We ran r²SCAN on interstitial H in amorphous In-Ga-Mg oxide (In:Ga:Mg = 1:1:1) (154-atom sample no. 4) (remark: a learned potential made the glass; not checked against measurements) and found that its mean energy over all O sites, relative to the most stable form found (charge +1) is 1.04 eV and its standard deviation of the energy over all O sites (charge +1) is 0.41 eV. When interstitial H in amorphous In-Si-Zn oxide (In:Si:Zn = 3:1:2) (145-atom sample no. 2) is calculated with r²SCAN (remark: a learned potential made the glass; not checked against measurements), the mean energy over all O sites, relative to the most stable form found (charge +1) is 0.93 eV and the standard deviation of the energy over all O sites (charge +1) is 0.45 eV.